Computed values

HSE06 ΔSCF on r²SCAN geometries gives a Ga atom (neighbours O at 1.76, 1.82 and 1.94 Å; H at 1.72 Å; nearest metal Zn at 3.03 Å; 1.72 Å from the defect) at an O vacancy holding one H (charge +1; as H on metal; the missing O was bonded to 1 In and 2 Ga; nearest metals Ga at 1.8 Å, Ga at 1.8 Å, In at 2.2 Å, Zn at 3.4 Å and In at 3.4 Å) in amorphous InGaZnO4 with a low mass density of 5.53 g cm⁻³ (remark: not checked against measurements; a learned potential made the glass; without the cell's charged background, about 0.2 eV higher per unit of positive charge) a XPS chemical shift ΔE_b of the Ga 2p level relative to its mean in the defect-free film of 0.74 eV.